* orthorhombic Al2O3 in Pna21, under biaxial strain of +1.2% in the (010) plane: PET-OMat-S (machine-learned potential) energy relative to the unstrained cell 3.015 meV/atom, mean in-plane stress, positive in tension 4.272 GPa
* Ga2ScAlO6 in P1, +1.5% biaxial strain in the (100) plane: DFT-PBEsol energy relative to the unstrained cell 3.108 meV/atom, mean in-plane stress, positive in tension 2.994 GPa
* α-LiAlO2, under biaxial strain of +1.2% in the (0001) plane: PBEsol+D3 energy relative to the unstrained cell 3.449 meV/atom, mean in-plane stress, positive in tension 5.675 GPa
* Pb2FeNbO6 in P4/mmm, -0.5% biaxial strain in the (100) plane: SevenNet-0 (machine-learned potential) energy relative to the unstrained cell 0.558 meV/atom, mean in-plane stress, positive in tension -1.347 GPa
* orthorhombic ordered Cd0.375Hg0.375Zn0.25Se in Cmm2, under biaxial strain of +0.8% in the (001) plane: DFT-PBEsol energy relative to the unstrained cell 0.447 meV/atom, mean in-plane stress, positive in tension 0.336 GPa
* PbCdSeTe in R3m, -1.2% biaxial strain in the (10-10) plane: PET-OMat-S (machine-learned potential) energy relative to the unstrained cell 1.762 meV/atom, mean in-plane stress, positive in tension -0.814 GPa
* HfMoO5 in Pmn21, +1.2% uniaxial strain along [010]: DFT-PBE energy relative to the unstrained cell 1.477 meV/atom, uniaxial stress, positive in tension 2.975 GPa
* orthorhombic PbSnTe2 in Pmma, under biaxial strain of -0.5% in the (001) plane: optB88-vdW energy relative to the unstrained cell 0.228 meV/atom, mean in-plane stress, positive in tension -0.265 GPa
* rhombohedral Ca4PdO6 in R-3c, under biaxial strain of -3.6% in the (0001) plane: PET-MAD-S 1.6 (machine-learned potential) energy relative to the unstrained cell 23.79 meV/atom, mean in-plane stress, positive in tension -8.894 GPa
* Ba2CaAs2 in Cmc21, +3.6% biaxial strain in the (001) plane, other dimensions held: PBE+D3 (remark: doubtful: it includes the strain energy of another functional's geometry) energy relative to the unstrained cell 7.590 meV/atom
* monoclinic ordered Hf0.25Zr0.25Ti0.5Si in Pm, +3% strain applied along the [010] axis: PET-OMAD-S (machine-learned potential) energy relative to the unstrained cell 7.972 meV/atom, uniaxial stress, positive in tension 5.578 GPa
* rhombohedral ordered GaP0.875As0.125 in R3, under biaxial strain of +2% in the (0001) plane: SevenNet-l3i5 (machine-learned potential) energy relative to the unstrained cell 5.589 meV/atom, mean in-plane stress, positive in tension 2.262 GPa
* AuCoAs2 in P-3m1, +3% biaxial strain in the (10-10) plane, other dimensions held: PET-MAD-S 1.6 (machine-learned potential) (remark: doubtful: the cell's symmetry or starting geometry may have kept it from a lower structure) energy relative to the unstrained cell 23.18 meV/atom
* FeB-type TiSi in Pnma, +2% uniaxial strain along [001]: MACE-MPA-0 (machine-learned potential) energy relative to the unstrained cell 4.187 meV/atom, uniaxial stress, positive in tension 4.559 GPa
* hexagonal MoSn2 in P6222, under biaxial strain of +1.6% in the (0001) plane: DFT-PBEsol energy relative to the unstrained cell 7.385 meV/atom, mean in-plane stress, positive in tension 3.724 GPa
* rhombohedral ordered Sr0.5Ca0.5F2 in R-3m, under biaxial strain of +3% in the (0001) plane: DFT-PBEsol energy relative to the unstrained cell 9.473 meV/atom, mean in-plane stress, positive in tension 3.377 GPa
* zinc-blende SiGe in F-43m, -1.6% biaxial strain in the (110) plane: PET-MAD-S 1.6 (machine-learned potential) energy relative to the unstrained cell 5.918 meV/atom, mean in-plane stress, positive in tension -2.775 GPa
* monoclinic ordered Zr0.5Ti0.5Si in P21/m, under biaxial strain of +3% in the (100) plane: SevenNet-0 (machine-learned potential) energy relative to the unstrained cell 21.58 meV/atom, mean in-plane stress, positive in tension 6.707 GPa
* Ta2WMo3 in Amm2, +2.25% shear strain between [001] and [100]: EAM (force field) energy relative to the unstrained cell 2.823 meV/atom, shear stress 2.459 GPa
* monoclinic Sn2BiSb3Te8 in Cm, +1.5% biaxial strain in (100), no Poisson relaxation: rev-vdW-DF2 energy relative to the unstrained cell 4.089 meV/atom, mean in-plane stress, positive in tension 1.294 GPa
* orthorhombic ordered Sn0.25Ge0.5Si0.25O2 in Pmmm, -2% strain applied along the [010] axis: MACE-MPA-0+D3(BJ) (machine-learned potential) energy relative to the unstrained cell 5.138 meV/atom, uniaxial stress, positive in tension -8.498 GPa
* tetragonal PdAuPb4 in I422, under biaxial strain of -2.4% in the (001) plane: EAM (force field) (remark: doubtful: it relaxed to a cell whose proportions differ from the given one's by over 8%) energy relative to the unstrained cell 5.388 meV/atom, mean in-plane stress, positive in tension -1.381 GPa
* HfZrGe4Si2O16 in C2/m, -1.5% biaxial strain in the (001) plane: DFT-PBE (remark: doubtful: it includes the strain energy of another functional's geometry) energy relative to the unstrained cell 12.33 meV/atom
* monoclinic CsH2PO4 in P21/m, -3% strain applied along the [001] axis: AM05 energy relative to the unstrained cell 1.223 meV/atom, uniaxial stress, positive in tension -0.951 GPa
* half-Heusler YNiBi in F-43m, under biaxial strain of -3% in the (001) plane: DFT-PBE energy relative to the unstrained cell 26.23 meV/atom, mean in-plane stress, positive in tension -6.416 GPa
* CdGeAs2 in Amm2, +2% biaxial strain in the (001) plane, other dimensions held: SevenNet-0 (machine-learned potential) energy relative to the unstrained cell 5.417 meV/atom, mean in-plane stress, positive in tension 1.539 GPa
* GeSi2N4 in Cc, +1.6% uniaxial strain along [100], other dimensions held: DFT-PBE (remark: doubtful) energy relative to the unstrained cell 2.618 meV/atom
* gamma-Ge3N4 in Fd-3m, +0.75% biaxial strain in the (001) plane: DFT-PBEsol energy relative to the unstrained cell 1.405 meV/atom, mean in-plane stress, positive in tension 2.911 GPa
* δ-TiN, under biaxial strain of +1% in the (001) plane: GFN1-xTB (tight binding) energy relative to the unstrained cell 2.547 meV/atom, mean in-plane stress, positive in tension 3.679 GPa
* monoclinic InSe, under biaxial strain of +2.25% in the (010) plane: PBE+D3 (remark: doubtful: it relaxed to a cell whose proportions differ from the given one's by over 8%) energy relative to the unstrained cell 6.398 meV/atom, mean in-plane stress, positive in tension 1.584 GPa
* Cs2AgSbBr6 double perovskite in Fm-3m, under biaxial strain of -2% in the (001) plane: DFT (r2SCAN) energy relative to the unstrained cell 4.810 meV/atom, mean in-plane stress, positive in tension -1.119 GPa
* HgTe in F-43m, +1.6% uniaxial strain along [110], other dimensions held: MACE-MPA-0 (machine-learned potential) energy relative to the unstrained cell 1.844 meV/atom, uniaxial stress, positive in tension 1.000 GPa